Simulation summary

Q: What does transition-state theory on optB88-vdW//r2SCAN+rVV10 give for the reaction [CH3O3S]* + MoO2Cl2 → Cl* + [CH3O3S]MoO2Cl* at a full inhibitor layer of methanesulfonic acid (bound by MeSO3H → CH3SO3* + ½ H2; 5.6 per nm²) on pristine TiN(100) (lateral cell area 1.78 nm², under 10 Pa of gas) (remark: not checked against measurements; from a constrained structure, not a true saddle; with estimated vibrations)?
A: The log10 of the reaction probability at 400 °C is -37.6.

Q: What does transition-state theory on ωB97M-V//r2SCAN+rVV10 give for the reaction O-H* + Mn(iPr-amd)2 → O-Mn(iPr-amd)* + HiPr-amd (Mn(iPr-amd)2 = bis(N,N'-diisopropylacetamidinato)manganese) on SiOCH, modeled as methylated amorphous SiO₂ with 2.8 Si-CH₃ and 1.4 OH per nm² (lateral cell area 1.45 nm², under 10 Pa of gas) (remark: r2SCAN+rVV10 missed its lab check on sticking probabilities; an upper limit; no saddle was found; one patch of a glass that a learned potential made; the slab may have a lower form)?
A: The log10 of the reaction probability at 250 °C is 0.0.

Q: What does transition-state theory on rev-vdW-DF2//r2SCAN+rVV10 give for the reaction Mo(PhEt)2 → C16H19Mo* + H* (by C-H scission; Mo(PhEt)2 = bis(ethylbenzene)molybdenum) at a full inhibitor layer of aniline (bound by aniline → C6H6N* + ½ H2; 2.7 per nm²) on W(110) (clean surface) (lateral cell area 1.48 nm², under 10 Pa of gas) (remark: not checked against measurements; a structure isn't fully relaxed; with estimated vibrations)?
A: The log10 of the reaction probability at 250 °C is -8.1.

Task: estimate the transition-state theory on rev-vdW-DF2//r2SCAN+rVV10 result for the reaction MoCl5 → MoCl4* + Cl* at a full inhibitor layer of (dimethylamino)trimethylsilane (bound by SiMe3(NMe2) → SiC4H12N* + CH3*; 1.1 per nm²) on bare WC(0001), ending in W (0.88 nm² cell, gas at 10 Pa) (remark: not checked against measurements; an upper limit; with estimated vibrations).
Answer: log10 of the reaction probability at 400 °C 0.0

Q: What does transition-state theory on optB88-vdW//r2SCAN+rVV10 give for the reaction AlCl3 → AlCl2* + Cl* at a full inhibitor layer of (dimethylamino)trimethylsilane (bound by SiMe3(NMe2) → SiC5H14N* + ½ H2; 2.0 per nm²) on Mo(110) (clean surface) (lateral cell area 1.54 nm², under 10 Pa of gas) (remark: not checked against measurements; a higher saddle may lie on the way; the inhibitors move aside, over an unknown barrier; with estimated vibrations)?
A: The log10 of the reaction probability at 250 °C is 0.0.

Task: estimate the transition-state theory on optB88-vdW//r2SCAN+rVV10 result for the reaction [C2F3O2]* + Ru(tmm)(CO)3 → [C2F3O2]Ru(tmm)(CO)2* + CO (Ru(tmm)(CO)3 = tricarbonyl(trimethylenemethane)ruthenium) at a full inhibitor layer of CF3COOH (bound by CF3COOH → C2O2F3* + ½ H2; 6.1 per nm²), less one molecule per cell, on bare Cu(111) (1.48 nm² cell, gas at 10 Pa) (remark: not checked against measurements; a higher saddle may lie on the way; no saddle was found; the products lie above the transition state; with estimated vibrations).
Answer: log10 of the reaction probability at 250 °C -20.3

Q: What does transition-state theory on r2SCAN+rVV10 give for the reaction O-H* + MoCl5 → O-MoCl4* + HCl at a full inhibitor layer of aniline (bound by aniline + OH* → C6H6N* + H2O; 3.3 per nm²), less one molecule per cell, on La₂O₃(0001) (hexagonal, hydroxylated, 10.0 OH/nm²) (lateral cell area 1.20 nm², under 10 Pa of gas) (remark: not checked against measurements; from a constrained structure, not a true saddle; the slab has a lower form; the surface has many forms, and lower ones may exist; the true top may be higher; with estimated vibrations)?
A: The log10 of the reaction probability at 400 °C is 0.0.

Task: estimate the transition-state theory on optB88-vdW//r2SCAN+rVV10 result for the reaction O-H* + Hf(NEtMe)4 → O-Hf(NEtMe)3* + HNEtMe (Hf(NEtMe)4 = tetrakis(ethylmethylamido)hafnium) on amorphous HfO₂ surface with an OH density of 6.7 nm⁻² (lateral cell area 1.19 nm², under 10 Pa of gas) (remark: r2SCAN+rVV10 missed its lab check on sticking probabilities; an upper limit; one patch of a glass that a learned potential made).
Answer: log10 of the reaction probability at 250 °C 0.0

Q: What does transition-state theory on rev-vdW-DF2//r2SCAN+rVV10 give for the reaction O-H* + WCl5 → O-WCl4* + HCl at a full inhibitor layer of acetylacetone (enol) (bound by Hacac + OH* → C5H7O2* + H2O; 3.6 per nm²), less one molecule per cell, on amorphous Al₂O₃ surface with an OH density of 7.2 nm⁻² (lateral cell area 1.11 nm², under 10 Pa of gas) (remark: not checked against measurements; from a constrained structure, not a true saddle; one patch of a glass that a learned potential made; the slab has a lower form; the top may be a constrained point on the way into the layer; with estimated vibrations)?
A: The log10 of the reaction probability at 400 °C is -2.3.

Task: estimate the transition-state theory on r2SCAN+rVV10 result for the reaction O-[C6H11]* + Hf(NMe2)4 → O-Hf(NMe2)3* + [C6H11]NMe2 (Hf(NMe2)4 = tetrakis(dimethylamido)hafnium) at a full inhibitor layer of 3-hexyne (bound by hexyne + H* → C6H11*; 2.7 per nm²) on amorphous MoO₃ slab with a surface OH density of 4.1 per nm², modeling the native oxide on molybdenum (lateral cell area 1.46 nm², under 10 Pa of gas) (remark: not checked against measurements; a higher saddle may lie on the way; a structure isn't fully relaxed; from a constrained structure, not a true saddle; its electronic state is in doubt; one patch of a glass that a learned potential made; other bonds change too; the true top may be higher; with estimated vibrations).
Answer: log10 of the reaction probability at 250 °C 0.0

Task: estimate the transition-state theory on rev-vdW-DF2//r2SCAN+rVV10 result for the reaction N-H* + MoO2Cl2 → N-MoO2Cl* + HCl on θ-TaN(0001), with a full layer of NH in the places of the next N (0.89 nm² cell, gas at 10 Pa) (remark: this method missed its lab check on sticking probabilities; its electronic state is in doubt; with estimated vibrations).
Answer: log10 of the reaction probability at 250 °C -7.8

Task: estimate the transition-state theory on optB88-vdW//r2SCAN+rVV10 result for the reaction O-H* + Hf(NEtMe)4 → O-Hf(NEtMe)3* + HNEtMe (Hf(NEtMe)4 = tetrakis(ethylmethylamido)hafnium) on dimerized Si(100)-(2×1) slab bearing one OH per dimer along one side of the row and one H per dimer along the other (lateral cell area 1.18 nm², under 10 Pa of gas) (remark: r2SCAN+rVV10 missed its lab check on sticking probabilities; an upper limit; no saddle was found).
Answer: log10 of the reaction probability at 250 °C 0.0

Q: What does transition-state theory on optB88-vdW//r2SCAN+rVV10 give for the reaction Mo(PhEt)2 → Mo(PhEt)* + PhEt (Mo(PhEt)2 = bis(ethylbenzene)molybdenum) on AlN(0001) surface terminated by NH₂ on three quarters of the top Al and by NH₃ on the remaining quarter (lateral cell area 1.00 nm², under 10 Pa of gas) (remark: r2SCAN+rVV10 missed its lab check on sticking probabilities; a higher saddle may lie on the way; a lower path may exist; a structure isn't fully relaxed; an unconfirmed saddle; from a constrained structure, not a true saddle; the polar slab has an unscreened field)?
A: The log10 of the reaction probability at 250 °C is -12.3.

Task: estimate the transition-state theory on r2SCAN+rVV10 result for the reaction [C4H9S]* + MoCl5 → Cl* + [C4H9S]MoCl4 at a full inhibitor layer of butanethiol (bound by BuSH + OH* → C4H9S* + H2O; 3.8 per nm²) on non-crystalline RuO₂ skin on Ru(0001) carrying 3.8 OH groups per nm² (native oxide of ruthenium, modelled) (lateral cell area 1.57 nm², under 10 Pa of gas) (remark: not checked against measurements; an unconfirmed saddle; one patch of a glass that a learned potential made; with estimated vibrations).
Answer: log10 of the reaction probability at 400 °C -0.7

Task: estimate the transition-state theory on rev-vdW-DF2//r2SCAN+rVV10 result for the reaction [C6H6N]* + MoCl5 → Cl* + [C6H6N]MoCl4 at a full inhibitor layer of aniline (bound by aniline → C6H6N* + H*; 4.5 per nm²) on pristine C54-TiSi₂(001) (lateral cell area 1.57 nm², under 10 Pa of gas) (remark: not checked against measurements; from a constrained structure, not a true saddle; the slab has a lower form; with estimated vibrations).
Answer: log10 of the reaction probability at 400 °C -16.5

Task: estimate the transition-state theory on ωB97M-V//r2SCAN+rVV10 result for the reaction O-H* + HfCl4 → O-HfCl3* + HCl at a full inhibitor layer of trimethoxy(propyl)silane (bound by Si(nPr)(OMe)3 + H* → SiC5H13O2* + CH4O; 2.0 per nm²) on amorphous TiO₂ surface with an OH density of 4.1 nm⁻² (lateral cell area 1.46 nm², under 10 Pa of gas) (remark: not checked against measurements; from a constrained structure, not a true saddle; one patch of a glass that a learned potential made; the rate leaves out the wait in a deeper state, so may be far too fast; the top may be a constrained point on the way into the layer; with estimated vibrations).
Answer: log10 of the reaction probability at 250 °C 0.0

Task: estimate the transition-state theory on optB88-vdW//r2SCAN+rVV10 result for the reaction [C4H9S]* + TiI4 → I* + [C4H9S]TiI3 at a full inhibitor layer of butanethiol (bound by BuSH → C4H9S* + ½ H2; 5.7 per nm²), less one molecule per cell, on bare Ru(0001) (1.57 nm² cell, gas at 10 Pa) (remark: not checked against measurements; from a constrained structure, not a true saddle; the products lie above the transition state; the top may be a constrained point on the way into the layer; with estimated vibrations).
Answer: log10 of the reaction probability at 400 °C -5.4